1. Si, C_{Si}–Cl_{i} pair, charge +1, atom: C with 4 Si at 1.93 to 2.03 Å, part of the defect: PBEsol ΔSCF on r2SCAN geometries (remark: such values missed their lab check; one k-point can split like atoms by about 0.3 eV) core-level C 1s binding-energy shift (relative to C on Si's site at charge 0) 0.25 eV
2. bare (0001) surface of α-Al2O3, C atom (in C6H16NSi; bonded to H, 2 C and N; one of 2 alike) of reacted SiH3(NiPr2) (split into C6H16NSi (on Al and O) and H (on Al)), coverage 0.73 × 10¹⁴ cm⁻²: PBEsol ΔSCF on r2SCAN+rVV10 geometries (remark: not checked against measurements; other products may be lower) core-level C 1s binding-energy shift (relative to C bonded to H, N and 2 C in gaseous SiH3(NiPr2)) -0.11 eV
3. OH-terminated m-ZrO2(-111) (4.5 bridging OH nm⁻²), C atom (in C5H7O2; bonded to H and 2 C) of reacted acetylacetone (enol) (split into C5H7O2 (on Zr) and H (on O)), coverage 0.75 × 10¹⁴ cm⁻²: HSE06 ΔSCF on r2SCAN+rVV10 geometries (remark: not checked against measurements; other products may be lower) core-level C 1s binding-energy shift (relative to C bonded to H and 2 C in gaseous Hacac) -1.13 eV
4. amorphous InGaZnO4 with 6.9 OH per nm², C atom (bonded to H and 2 C; one of 5 alike) of intact adsorbed aniline, coverage 0.86 per nm²: PBEsol ΔSCF on r2SCAN+rVV10 geometries (remark: not checked against measurements; one small patch, and a learned potential made the glass; the surface is metastable, as it has a lower form) core-level C 1s binding-energy shift (relative to C bonded to H and 2 C in gaseous aniline, 1.39 and 1.39 Å from its heavy neighbours) 0.02 eV
5. α-cristobalite SiO2(101) with 4.9 single silanols per nm², C atom (in C6H18HfN3; bonded to 3 H and N; one of 6 alike) of the adsorbed product of the step O-H* + HfCp(NMe2)3 → O-Hf(NMe2)3* + CpH, coverage 0.61 per nm²: HSE06 ΔSCF on r2SCAN+rVV10 geometries (remark: not checked against measurements; the product may have lower forms) core-level C 1s binding-energy shift (relative to C bonded to 3 H and N in gaseous HfCp(NMe2)3) 0.04 eV
6. 4H-SiC, Ti_{Si} defect, 4H polytype, charge 0, on the Si site with 4 C at 1.88 to 1.89 Å, atom: C with 4 Si at 1.90 to 1.91 Å, 3.1 Å from the defect: PBEsol ΔSCF on r2SCAN geometries (remark: such values missed their lab check) core-level C 1s binding-energy shift (relative to the same site in the perfect crystal) 0.08 eV, core-level C 1s binding-energy shift (relative to the mean over C's sites in the perfect crystal) 0.11 eV
7. pristine molybdenum (110) substrate, C atom (bonded to 2 H, C and Ga) of intact adsorbed GaEt3, coverage 0.89 × 10¹⁴ cm⁻²: r2SCAN ΔSCF on r2SCAN+rVV10 geometries (remark: not checked against measurements; at best metastable, as a reacted form is lower) core-level C 1s binding-energy shift (relative to C bonded to 2 H, C and Ga in gaseous GaEt3, after adding the adsorbate-free surface's work function) -1.12 eV, initial-state part of the C 1s shift (relative to C bonded to 2 H, C and Ga in gaseous GaEt3, after adding the adsorbate-free surface's work function) 1.55 eV, final-state (screening) part of the C 1s shift (relative to C bonded to 2 H, C and Ga in gaseous GaEt3, after adding the adsorbate-free surface's work function) -2.67 eV
8. Ir(111) surface with a 1/4 ML (2×2) oxygen overlayer in fcc hollow sites, C atom (bonded to 3 H and C) of intact adsorbed EtOH, coverage 0.98 × 10¹⁴ cm⁻²: PBEsol ΔSCF on r2SCAN+rVV10 geometries (remark: not checked against measurements) core-level C 1s binding-energy shift (relative to C bonded to 3 H and C in gaseous EtOH, after adding the adsorbate-free surface's work function) -0.67 eV
9. clean NiSi(010) surface (indexed in Pnma with b as the shortest axis), C atom (bonded to H and 2 C; one of 2 alike) of intact adsorbed Pt(MeCp)Me3, coverage 0.89 × 10¹⁴ cm⁻²: PBEsol ΔSCF on r2SCAN+rVV10 geometries (remark: not checked against measurements; the thin slab distorts; the surface is metastable, as it has a lower form; partly dissociated, with a bond stretched by over 18%; at best metastable, as a reacted form is lower) core-level C 1s binding-energy shift (relative to C bonded to H, 2 C and Pt in gaseous Pt(MeCp)Me3, 1.43, 1.43 and 2.33 Å from its heavy neighbours, after adding the adsorbate-free surface's work function) -1.36 eV
10. O(2×2)/Ru(0001) surface with hcp-site O at 1/4 ML coverage, C atom (bonded to 3 H and B; C-B 1.61 Å; one of 2 alike) of intact adsorbed BMe3, coverage 0.99 × 10¹⁴ cm⁻²: RPBE ΔSCF on r2SCAN+rVV10 geometries (remark: not checked against measurements) core-level C 1s binding-energy shift (relative to C bonded to 3 H and B in gaseous BMe3, after adding the adsorbate-free surface's work function) -2.27 eV
11. bare RuAl(110) surface, C atom (bonded to H, C and S, and to Ru of the surface; one of 2 alike) of intact adsorbed thiophene, coverage 1.00 × 10¹⁴ cm⁻²: RPBE ΔSCF on r2SCAN+rVV10 geometries (remark: not checked against measurements; at best metastable, as a reacted form is lower) core-level C 1s binding-energy shift (relative to C bonded to H, C and S in gaseous thiophene, after adding the adsorbate-free surface's work function) -1.77 eV
12. hydroxylated bixbyite Y2O3(111) surface with 3.1 bridging OH groups per nm², C atom (in C6H6N; bonded to H and 2 C, and to Y of the surface; one of 2 alike) of the adsorbed product of the step OH* + aniline → NHPh* + H2O, coverage 0.52 × 10¹⁴ cm⁻²: PBEsol ΔSCF on r2SCAN+rVV10 geometries (remark: not checked against measurements; the product may have lower forms) core-level C 1s binding-energy shift (relative to C bonded to H and 2 C in gaseous aniline, 1.39 and 1.40 Å from its heavy neighbours) -1.57 eV
13. SiO2 on the polar faces of 4H-SiC (model 4), C atom (bonded to 1 F at 1.39 Å and 3 C at 1.63 Å; bonded to the added F; 0.9 Å into the 4H-SiC from the interface at the Si face (0001) of 4H-SiC) at a C dangling bond (backed by three C, a C on a Si site of the top layer) with added F (charge 0; 0.2 Å into the 4H-SiC from the interface at the Si face (0001) of 4H-SiC) in a stack: PBEsol ΔSCF on HSE06 geometries (remark: atoms' shifts narrowly missed their lab check; one small model of the interface) core-level C 1s binding-energy shift (relative to the mean line inside the 4H-SiC without the defect) 4.64 eV, initial-state part of the C 1s shift (relative to the mean line inside the 4H-SiC without the defect) 4.21 eV, final-state (screening) part of the C 1s shift (relative to the mean line inside the 4H-SiC without the defect) 0.43 eV
14. monoclinic HfO2(-111) hydroxylated to 2.3 bridged and 2.3 terminal OH groups/nm², C atom (bonded to 3 H and C) of intact adsorbed acetic acid, coverage 0.76 × 10¹⁴ cm⁻²: r2SCAN ΔSCF on r2SCAN+rVV10 geometries (remark: not checked against measurements; at best metastable, as a reacted form is lower) core-level C 1s binding-energy shift (relative to C bonded to 3 H and C in gaseous AcOH) -0.80 eV, initial-state part of the C 1s shift (relative to C bonded to 3 H and C in gaseous AcOH) 0.38 eV, final-state (screening) part of the C 1s shift (relative to C bonded to 3 H and C in gaseous AcOH) -1.18 eV
15. β-Si3N4(0001) with 6.0 NH2 and 6.0 NH per nm², C atom (in C2H5Zn; bonded to 3 H and C) of the adsorbed product of the step N-H* + ZnEt2 → N-ZnEt* + C2H6, coverage 0.67 per nm²: HSE06 ΔSCF on r2SCAN+rVV10 geometries (remark: not checked against measurements; the product may have lower forms) core-level C 1s binding-energy shift (relative to C bonded to 3 H and C in gaseous ZnEt2) -1.62 eV
16. bare TiN(100) surface, C atom (bonded to 3 H and Si; one of 3 alike) of intact adsorbed SiMe3(OMe), coverage 0.86 × 10¹⁴ cm⁻²: RPBE ΔSCF on r2SCAN+rVV10 geometries (remark: not checked against measurements; the hole is probably overscreened in this small cell) core-level C 1s binding-energy shift (relative to C bonded to 3 H and Si in gaseous SiMe3(OMe), after adding the adsorbate-free surface's work function) -1.54 eV
17. bare W(110), C atom (bonded to H and 2 C, and to 2 W of the surface) of intact adsorbed hexafluoroacetylacetone (enol), coverage 0.88 per nm²: PBEsol ΔSCF on r2SCAN+rVV10 geometries (remark: not checked against measurements) core-level C 1s binding-energy shift (relative to C bonded to H and 2 C in gaseous Hhfac, after adding the adsorbate-free surface's work function) -2.25 eV
18. HfZrO4 (space group Pc), C on O's site next to interstitial H, polar orthorhombic phase, Hf and Zr in alternate (001) planes, charge +1, on the O site with 2 Zr at 2.04 to 2.16 Å and 1 Hf at 2.13 Å, atom: C with 1 H at 1.09 Å, 1 O at 1.55 Å, 1 Zr at 2.12 Å and 1 Hf at 2.21 Å, part of the defect: HSE06 ΔSCF on r2SCAN geometries (remark: such values missed their lab check) core-level C 1s binding-energy shift (relative to C on O's site at charge -2) 3.73 eV
19. cubic diamond (C), Ge_{C}–H_{i} pair, charge +1, atom: C with 3 C at 1.51 to 1.52 Å and 1 Ge at 1.77 Å, 1.8 Å from the defect: HSE06 ΔSCF on r2SCAN geometries (remark: such values missed their lab check) core-level C 1s binding-energy shift (relative to the perfect crystal) -0.46 eV